DFT results

We ran B3LYP-D4/C-PCM on the second transition state in the aqueous cleavage of the Ge-Si bond of GeH2(OH)-SiH3 (a cluster model of SiGe) by OH⁻ (3 further explicit waters, etchant at 1 mol/L, associative path; at this point: Ge-Si breaks) and found that its Ge-Si distance (bond to the leaving group) is 3.147 Å and its magnitude of the imaginary frequency is 109 cm-1. We ran B3LYP-D4/C-PCM on the second transition state in the aqueous oxidation of the Ge-Si bond of Ge(SiH3)(OH)2-SiH3 (a cluster model of SiGe) by HO2⁻ (3 further explicit waters, etchant at 1 mol/L, multistep oxidation; at this point: Si-O forms and Ge-O breaks) and found that its Ge-Si distance (bond to the leaving group) is 2.388 Å and its magnitude of the imaginary frequency is 56 cm-1. When the third transition state in the aqueous cleavage of the Ge-Si bond of Ge(GeH3)(SiH3)(OH)-SiH3 (a cluster model of SiGe) by OH⁻ (3 further explicit waters, etchant at 1 mol/L, associative path; at this point: H transfer) is calculated with B3LYP-D4/C-PCM, the Ge-Si distance (bond to the leaving group) is 4.108 Å and the magnitude of the imaginary frequency is 1187 cm-1. When the second transition state in the aqueous cleavage of the Ge-Si bond of Ge(SiH3)F2-SiH3 (a cluster model of SiGe) by OH⁻ (3 further explicit waters, etchant at 1 mol/L, associative path; at this point: Ge-Si breaks and H transfer) is calculated with B3LYP-D4/C-PCM, the Ge-Si distance (bond to the leaving group) is 4.098 Å and the magnitude of the imaginary frequency is 1000 cm-1. When the second intermediate in the aqueous oxidation of the Ge-Si bond of Ge(SiH3)(OH)2-SiH3 (a cluster model of SiGe) by H2O2 (6 further explicit waters, etchant at 1 mol/L, multistep oxidation; at this point: with the bond broken and nothing in its place) is calculated with B3LYP-D4/C-PCM, the Ge-Si distance (bond to the leaving group) is 4.095 Å. We ran B3LYP-D4/C-PCM on the transition state in the aqueous cleavage of the Ge-Si bond of GeH2(SiH3)-SiH3 (a cluster model of SiGe) by water (helped by H3PO4) (3 further explicit waters, etchant at 1 mol/L, direct path with no adduct; at this point: Ge-O forms, Ge-Si breaks and H transfer) and found that its Ge-Si distance (bond to the leaving group) is 3.142 Å, its magnitude of the imaginary frequency is 1196 cm-1, its Ge-O distance (forming bond) is 2.036 Å and its angle between the forming bond and the bond to the leaving group is 174 degrees. We ran B3LYP-D4/C-PCM on the fifth transition state in the aqueous oxidation of the Ge-Si bond of Ge(OH)3-SiH3 (a cluster model of SiGe) by HO2⁻ (3 further explicit waters, etchant at 1 mol/L, multistep oxidation; at this point: Ge-O forms, O-O breaks and 2 H transfers) and found that its Ge-Si distance (bond to the leaving group) is 4.734 Å, its magnitude of the imaginary frequency is 483 cm-1, its Ge-O distance (forming bond) is 2.383 Å and its angle between the forming bond and the bond to the leaving group is 101 degrees. When the first intermediate in the aqueous oxidation of the Ge-Si bond of Ge(OH)3-SiH3 (a cluster model of SiGe) by peracetic acid (3 further explicit waters, etchant at 1 mol/L, multistep oxidation; at this point: with the bond whole) is calculated with B3LYP-D4/C-PCM, the Ge-Si distance (bond to the leaving group) is 2.429 Å. We ran B3LYP-D4/C-PCM on the second transition state in the aqueous oxidation of the Ge-Si bond of GeH(OH)2-SiH3 (a cluster model of SiGe) by HO2⁻ (3 further explicit waters, etchant at 1 mol/L, multistep oxidation; at this point: Ge-O forms, Ge-Si breaks and O-O breaks) and found that its Ge-Si distance (bond to the leaving group) is 2.763 Å, its magnitude of the imaginary frequency is 402 cm-1, its Ge-O distance (forming bond) is 2.590 Å and its angle between the forming bond and the bond to the leaving group is 37 degrees. When the second transition state in the aqueous oxidation of the Ge-Si bond of GeH(SiH3)F-SiH3 (a cluster model of SiGe) by peracetic acid (3 further explicit waters, etchant at 1 mol/L, multistep oxidation; at this point: Ge-O forms, Ge-Si breaks, O-O breaks and H transfer) is calculated with B3LYP-D4/C-PCM, the Ge-Si distance (bond to the leaving group) is 2.469 Å, the magnitude of the imaginary frequency is 439 cm-1, the Ge-O distance (forming bond) is 2.709 Å and the angle between the forming bond and the bond to the leaving group is 40 degrees. When the intermediate in the aqueous cleavage of the Ge-Si bond of Ge(SiH3)(OH)2-SiH3 (a cluster model of SiGe) by HF2⁻ (2 further explicit waters, etchant at 1 mol/L, associative path; at this point: adduct) is calculated with B3LYP-D4/C-PCM, the Ge-Si distance (bond to the leaving group) is 2.398 Å, the Ge-F distance (new bond) is 2.011 Å and the angle between the new bond and the bond to the leaving group is 92 degrees. When the intermediate in the aqueous oxidation of the Ge-Si bond of GeH-Si at a corner of a ten-atom cage cut from silicon and capped with H, as on a (111) face, with Si elsewhere (a cluster model of SiGe) by H2O2 (3 further explicit waters, etchant at 1 mol/L, multistep oxidation; at this point: with the bond whole) is calculated with B3LYP-D4/C-PCM, the Ge-Si distance (bond to the leaving group) is 2.575 Å.